DFT results

With TASK on r2SCAN geometries, we obtain for InAlP₂(P-4m2):Ge_P 6.25%, 1.4×10²¹ cm⁻³ (atomically ordered alloy, neutral dopants on a regular lattice, r2SCAN cell of the dopant-free crystal, SOC off) (remark: not checked against measurements; its carriers are neither clearly free nor bound; the valence band edge is ill-defined) a mean energy of the minority-spin Ge p level in the valence band (above the valence band edge) of -0.050 eV, a bottom of the minority-spin Ge p level in the valence band (above the valence band edge) of -0.61 eV, a top of the minority-spin Ge p level in the valence band (above the valence band edge) of 0.48 eV, a filling of the minority-spin Ge p level in the valence band of 63 % and a share on Ge of the minority-spin Ge p level in the valence band of 28 %.